{"compound": "rearranged form of amorphous HfO2 with F, then modified (added HF: 0.8 per nm²)", "system": "recoil ejection of OH from the surface, single trajectory, recoil energy 11.13 eV, whole OH group kicked along the outward surface normal, 2 O–Hf bonds to the surface, group's O atom 2.52 Å below the topmost atom, 1.19 nm² cell, 0 K", "method": "r²SCAN molecular dynamics", "remark": "a learned potential made the glass", "largest substrate-atom displacement u_max at the instant the emitted OH gets clear [Å]": 1.79}